DFT results

When MgFeAg2 [Pmma] is calculated with r²SCAN (remark: the magnetic order is undecided), the largest atomic moment is 3.04 μB, the magnetisation is 0.00 T, the size of the spin polarisation at Fermi level is 0.00 % and the lead of parallel spins over the best other order is -1 meV per magnetic atom.

We ran r²SCAN on YSc2O4 [Pm] and found that its energy of formation is -3.62 eV per atom.

When Ru2P2Se [C2/m] is calculated with r2SCAN+rVV10, the density is 7.35 g/cm³, the energy above competing phases is 310 meV/atom, the cohesive energy is 5.01 eV/atom and the states at Fermi level is 0.34 per eV per atom.

When LiYZrON2 [R3m] is calculated with evGW0, the theoretical band gap is 3.38 eV.

When a GaSbPo2(01-12) slab [R-3m] is calculated with r2SCAN+D4, the surface energy is 0.44 J/m².

When Ba3CS [R3m] is calculated with r²SCAN, the energy of formation is -0.97 eV per atom.

We ran r²SCAN on CoPd3Ge2 [P-62m] and found that its largest atomic moment is 1.44 μB, its magnetisation is 0.00 T, its size of the spin polarisation at Fermi level is 0.00 % and its lead of parallel spins over the best other order is -6 meV per magnetic atom.

We ran r²SCAN on Sr5VSb4 [P-1] and found that its volume is 35.8 Å³ per atom.